First-principles data

Formula; Space group; Case; Method; Remark; Result
Ir2ZnAl; P4/mmm; -; RPA@PBEsol; doubtful: it includes the strain energy of another functional's geometry; E_f -0.61 eV per atom
Be3Hg2ZnS6; P3m1, trigonal; -3.6% biaxial strain in the (0001) plane; PET-OMat-S (machine-learned potential); without LO-TO splitting; maximum zone-center phonon frequency (no LO-TO splitting) 632 cm-1
AuCuHgSnS4; I-4, tetragonal; -; MACE-MPA-0 (machine-learned potential); -; V/N 23.3 Å³/atom
ordered Sn0.25Ge0.375Si0.375; Cm, monoclinic; -; DFT (PBEsol); -; V/N 24.3 Å³/atom
Zr2TaNbGe2; P-4m2, tetragonal; -; MS1; -; computed bandgap 0.00 eV
Cu2ZnGeTe2Se2; P1, triclinic; -; vdW-DF-C09; -; E_f -0.12 eV per atom
BaCuZnIn; R3m; -; SevenNet-0 (machine-learned potential); -; "G_Hill 9.73 GPa; aggregate Young's modulus Y (VRH) 26.82 GPa; single-crystal elastic constant C11 58.27 GPa; single-crystal elastic constant C12 43.46 GPa; single-crystal elastic constant C13 23.68 GPa; single-crystal elastic constant C33 44.90 GPa"
Ti3In; Pm-3n, cubic; -; DFT-LDA; -; density of states within about 0.2 eV of the Fermi energy 1.258 states/eV per atom
Sc4S; R-3m; at 0.5 GPa; DFT (PBEsol); -; minimum optical phonon frequency ω_min at the Γ point (imaginary modes negative) 81.19 cm-1
Si3GeCl8; Pm; -; rVV10; -; E_f -1.05 eV per atom
Y3Pt2CuAl3; P-62m, hexagonal; -; r2SCAN meta-GGA; -; room-temperature resistivity 25.9 uOhm cm
TiAg2Sb; P4/mmm, tetragonal; on the lattice of TiCu2Sb; r2SCAN meta-GGA; -; "average nearest-neighbor distance ⟨d_NN⟩ 2.760 Å; average distance from the Ag site to its 12 nearest neighbors 2.788 Å"